At the r²SCAN level, HfSrGeO5 (C2/c) shows an energy required to liberate one O2 molecule of 5.88 eV per molecule and a mass loss as O2 in the first decomposition step of 7.6 %.

At the HSE06's gap, shifted by Allen-Heine-Cardona theory (r²SCAN) and a learned potential's expansion (of a structure that only it relaxed) level, ZrSiO4 (I4_1/amd) shows a band gap at 300 K using r2SCAN phonons of 5.70 eV.